DFT results

C15 TiCo2 (space group Fd-3m), Pt(Co) center, 1-in-16 replacement / r2SCAN+rVV10 / ΔE_sub: -0.66 eV
lithium azide (LiN3), (010) surface plane, 9.9 Å thick / HISS / calculated Eg^dir: 5.797 eV
Cd3Hg2Se2Te3 (space group Cm) / r²SCAN / enthalpy of formation: -0.44 eV/atom
Ca2RhAl3 (space group R-3m), Ta(Ca) center, 1-in-8 replacement / HSE / density of states within about 0.4 eV of the Fermi energy: 0.423 states/eV per atom
LaScVAsO8 (space group I-4m2) / GGA-PBEsol / CBM effective mass: 1.85 m₀
SrTaNO2 (space group I4cm) / r²SCAN / bulk elastic modulus: 144 GPa
In3NPSb (space group Cm), neutral P(N) center (site 2 of 2), 36 atoms per supercell / r²SCAN / average outward displacement of the defect's nearest neighbors: 0.309 angstrom / largest displacement magnitude among host-lattice atoms: 0.353 angstrom
AlGeTe3 (space group Cmc21), sheet, number of layers: 1 / MACE-MPA-0 (machine-learned potential) (remark: doubtful: it includes the strain energy of another functional's geometry) / enthalpy of formation: -0.22 eV/atom
SrCaNI(11-20) surface (space group R-3m), 9.6 Å thick / HISS / ionization potential (IP): 4.02 eV
BaCa3La2Nb2O12 (space group Pm) / r²SCAN / calculated Eg: 3.65 eV
Cd3ZnO4 (space group Cmmm), neutral V(O) center (next to 5 Cd and 1 Zn), 32 atoms per supercell / r²SCAN / average outward displacement of the defect's nearest neighbors: -0.038 angstrom / largest displacement magnitude among host-lattice atoms: 0.193 angstrom
Cu2Al3 (space group P-3m1), Nb substituting for Cu, 1 in 18 / r²SCAN / unit-cell parameter a: 4.143 angstrom / c-axis length: 5.023 angstrom / average bond length at the dopant site (11 nearest neighbors): 2.658 angstrom / volume change per atom: 2.646 %
Hf5TaC4N2 (space group P-3m1), neutral V(N) center, 36-atom supercell, elemental reference states / GGA-PBEsol / formation enthalpy: 3.03 eV
CoFe (space group P-6m2), Al(Fe) center, 1-in-18 replacement / PET-OMat-S (machine-learned potential) (remark: doubtful: the cells may differ in a second way, such as a distortion that only some of them made, so their differences needn't come from the stated change) / ΔE_sub: -1.41 eV
Cs4Zn3CdAs4 (space group I-42m) / GGA-PBEsol / Voigt–Reuss–Hill shear modulus: 14.39 GPa / VRH-averaged elastic modulus E: 34.69 GPa / highest Gamma-point phonon wavenumber of the calculated cell: 192.8 cm^-1 / energy of mixing ΔE_mix (reference states: CsCdAs and CsZnAs, both in space group P4/nmm): 9.758 meV/atom / VRH Poisson's ratio: 0.205 / polycrystalline longitudinal sound velocity: 2.641 km s⁻¹
Mn2SnPb3 (space group Fmm2) / GGA-PBEsol / density ρ: 11.03 g/cm3 / ⟨dNN⟩: 2.840 angstrom / unit-cell parameter a: 5.519 angstrom / cell parameter along the b axis: 9.555 angstrom / c-axis length: 9.711 angstrom / average nearest-neighbor distance around Sn (CN = 15): 3.317 angstrom